First-principles data

ZrIrAs (P-43m); optB88-vdW (remark: doubtful: it includes the strain energy of another functional's geometry); energy relative to the F-43m order 358.8 meV/atom